First-principles data

Within r2SCAN, barium molybdenum oxide (BaMoO4) (P21/m) is found to have an a-axis hole effective mass of 1.5 m_e, a mh* (⊥ ab plane) of 8.6 m_e and a b-axis hole mass mh,b of 31 m_e.
Within r²SCAN+U, LiVPO4 (Cmcm) is found to have a b-axis hole mass mh,b of 9.1 m_e, an a-axis hole effective mass of 15 m_e and a mh* (∥ c) of 15 m_e.
C14H13NO6 (P-1) was studied in r²SCAN+rVV10, where its m* of holes at 17° from the c-axis equals 29 m_e and its hole eff. mass (31° from [111]) equals 37 m_e.
CsEr2Ag3Te5 (Cmcm) was studied in r²SCAN+rVV10, where its a-axis hole effective mass equals 0.18 m_e, its mh* (∥ c) equals 0.61 m_e and its b-axis hole mass mh,b equals 1.4 m_e.